Computed values

Crystal, Space group, Method, Maximum long-time d-shell magnetic moment in the paramagnetic phase [μB], Largest instantaneous d-electron local moment [μB]
YTiF6, "Fm-3m, #225", PBEsol+DMFT, 0.975, 1.205